First-principles data

At the r²SCAN level, YRh2B6 (space group Immm) shows a formation energy of -0.4 eV/atom.
According to r2SCAN+D4, SiCl2 (space group Cmcm) has a formation energy of -1.1 eV/atom.